DFT results

Q: What does HSE06 on r²SCAN geometries give for an O atom (bonded to 2 In, 1 Ga and 1 Zn at 1.88 to 2.19 Å) in amorphous InGaZnO4 (defect-free, quenched sample 2) (remark: such values missed their lab check; a learned potential made the glass)?
A: The ¹⁷O quadrupolar coupling constant C_Q is 2.60 MHz.